DFT results

crystal  method  remark  result
SrGeO₃/SrTiO₃, (001) orientation, at the in-plane lattice constant of SrTiO₃  a dielectric-dependent hybrid + SOC  -  hole barrier from the first layer into the second -0.143 eV; theoretical first layer's gap 2.21 eV; theoretical second layer's gap 3.45 eV
LaInO₃/SrHfO₃, (001) orientation, at the in-plane lattice constant of BaSn₀.₅Ti₀.₅O₃  a dielectric-dependent hybrid + SOC  -  hole barrier from the first layer into the second 0.660 eV; theoretical first layer's gap 4.87 eV; theoretical second layer's gap 6.41 eV
BaₓSr₁₋ₓTiO₃ (x = 0.5)/KNbO₃, (001) orientation, at the in-plane lattice constant of Ba₀.₅Sr₀.₅TiO₃  a dielectric-dependent hybrid + SOC  -  hole barrier from the first layer into the second 0.182 eV; theoretical first layer's gap 3.29 eV; theoretical second layer's gap 2.94 eV
In₀.₁₂₅Al₀.₄₃₇₅Ga₀.₄₃₇₅As₀.₈₁₂₅P₀.₁₈₇₅/Ge, (110) orientation, at the in-plane lattice constant of Ge  HSE06 + SOC  -  hole barrier from the first layer into the second -0.892 eV; theoretical first layer's gap 1.90 eV; theoretical second layer's gap 0.716 eV
ZnS₀.₃₁₂₅Se₀.₁₈₇₅Te₀.₅/GaAs, (110) orientation, at the in-plane lattice constant of GaAs  HSE06 + SOC  -  hole barrier from the first layer into the second -0.370 eV; theoretical first layer's gap 2.12 eV; theoretical second layer's gap 1.30 eV
InₓGa₁₋ₓN (x = 0.0625)/AlₓGa₁₋ₓN (x = 0.375), (0001) orientation, at the in-plane lattice constant of GaN  HSE06 + SOC  this method failed a lab check: barrier for holes  hole barrier from the first layer into the second 0.315 eV
β-(AlₓGa₁₋ₓ)₂O₃ (x = 0.125)/β-AlₓIn₁₋ₓGaO₃ (x = 0.75), (001) orientation, at the in-plane lattice constant of β-Ga₂O₃  a dielectric-dependent hybrid + SOC  this method failed a lab check: barrier for holes  hole barrier from the first layer into the second 0.00995 eV
Zn₀.₃₇₅Cd₀.₆₂₅S₀.₀₆₂₅Se₀.₉₃₇₅/Al₀.₁₂₅Ga₀.₈₇₅As₀.₅Sb₀.₅, (110) orientation, at the in-plane lattice constant of ZnS₀.₂₅Te₀.₇₅  HSE06 + SOC  -  hole barrier from the first layer into the second -1.27 eV; theoretical first layer's gap 1.66 eV; theoretical second layer's gap 0.855 eV
KTaO₃/BaSnₓTi₁₋ₓO₃ (x = 0.25), (001) orientation, at the in-plane lattice constant of Ba₀.₅Pb₀.₅Zr₀.₅Ti₀.₅O₃  a dielectric-dependent hybrid + SOC  -  hole barrier from the first layer into the second 0.0459 eV; theoretical first layer's gap 3.61 eV; theoretical second layer's gap 3.43 eV
BiGaₓSc₁₋ₓO₃ (x = 0.75)/KNbₓSb₁₋ₓO₃ (x = 0.5), (001) orientation, at the in-plane lattice constant of SrTiO₃  a dielectric-dependent hybrid + SOC  -  hole barrier from the first layer into the second 1.22 eV; theoretical first layer's gap 3.30 eV; theoretical second layer's gap 4.95 eV
β-(AlₓGa₁₋ₓ)₂O₃ (x = 0.625)/β-AlₓIn₁₋ₓGaO₃ (x = 0.5), (010) orientation, at the in-plane lattice constant of β-Ga₂O₃  a dielectric-dependent hybrid + SOC  this method failed a lab check: barrier for holes  hole barrier from the first layer into the second -0.293 eV
In₀.₁₈₇₅Al₀.₁₂₅Ga₀.₆₈₇₅N/AlₓGa₁₋ₓN (x = 0.5), (0001) orientation, at the in-plane lattice constant of GaN  HSE06 + SOC  this method failed a lab check: barrier for holes  hole barrier from the first layer into the second 0.436 eV
KTaₓNb₁₋ₓO₃ (x = 0.5)/AgNbO₃, (001) orientation, at the in-plane lattice constant of KTa₀.₅Nb₀.₅O₃  a dielectric-dependent hybrid + SOC  -  hole barrier from the first layer into the second -0.760 eV; theoretical first layer's gap 3.29 eV; theoretical second layer's gap 2.24 eV
Hg₀.₃₁₂₅Mg₀.₆₈₇₅Se₀.₂₅Te₀.₇₅/InₓAl₁₋ₓSb (x = 0.8125), (110) orientation, at the in-plane lattice constant of Cd₀.₃₁₂₅Mg₀.₆₈₇₅Te  HSE06 + SOC  -  hole barrier from the first layer into the second -0.927 eV; theoretical first layer's gap 1.41 eV; theoretical second layer's gap 0.382 eV
AlN/InₓAl₁₋ₓN (x = 0.125), (0001) orientation, at the in-plane lattice constant of In₀.₁₂₅Al₀.₈₇₅N  HSE06 + SOC  this method failed a lab check: barrier for holes  hole barrier from the first layer into the second -0.0674 eV
β-Al₀.₂₅In₀.₂₅Ga₁.₅O₃/β-Al₀.₅In₀.₂₅Ga₁.₂₅O₃, (010) orientation, at the in-plane lattice constant of β-In₀.₂₅Ga₁.₇₅O₃  a dielectric-dependent hybrid + SOC  this method failed a lab check: barrier for holes  hole barrier from the first layer into the second -0.0672 eV
β-(AlₓGa₁₋ₓ)₂O₃ (x = 0.125)/β-(AlₓGa₁₋ₓ)₂O₃ (x = 0.375), (001) orientation, at the in-plane lattice constant of β-Ga₂O₃  a dielectric-dependent hybrid + SOC  this method failed a lab check: barrier for holes  hole barrier from the first layer into the second 0.0446 eV
CdₓZn₁₋ₓO (x = 0.125)/ZnO, (0001) orientation, at the in-plane lattice constant of Cd₀.₁₈₇₅Zn₀.₈₁₂₅O  HSE06 + SOC  this method failed a lab check: barrier for holes  hole barrier from the first layer into the second 0.0726 eV
KNbO₃/KₓNa₁₋ₓTaO₃ (x = 0.5), (001) orientation, at the in-plane lattice constant of SrTiO₃  a dielectric-dependent hybrid + SOC  -  hole barrier from the first layer into the second 0.167 eV; theoretical first layer's gap 2.98 eV; theoretical second layer's gap 4.01 eV
PbHfO3/PbHf0.25Ti0.75O3 on KTaO3(001)  a dielectric-dependent hybrid + SOC  -  hole barrier from the first layer into the second -0.140 eV; theoretical first layer's gap 3.05 eV; theoretical second layer's gap 2.50 eV
Hg₀.₂₅Mg₀.₇₅S₀.₈₇₅Se₀.₁₂₅/In₀.₃₇₅Ga₀.₆₂₅P₀.₃₇₅Sb₀.₆₂₅, (110) orientation, at the in-plane lattice constant of InP  HSE06 + SOC  -  hole barrier from the first layer into the second -1.94 eV; theoretical first layer's gap 2.49 eV
ZnₓMg₁₋ₓS (x = 0.1875)/Ge, (110) orientation, at the in-plane lattice constant of Ge  HSE06 + SOC  -  hole barrier from the first layer into the second -2.98 eV; theoretical first layer's gap 4.11 eV; theoretical second layer's gap 0.716 eV
BaZrₓTi₁₋ₓO₃ (x = 0.75)/BaTiO₃, (001) orientation, at the in-plane lattice constant of PbSnO₃  a dielectric-dependent hybrid + SOC  -  hole barrier from the first layer into the second -0.628 eV; theoretical first layer's gap 4.38 eV; theoretical second layer's gap 3.06 eV
Si₁₋ₓSnₓ (x = 0.09375)/Si, (001) orientation, at the in-plane lattice constant of Si₀.₉₀₆₂₅Sn₀.₀₉₃₇₅  HSE06 + SOC  -  hole barrier from the first layer into the second 0.152 eV; theoretical second layer's gap 0.811 eV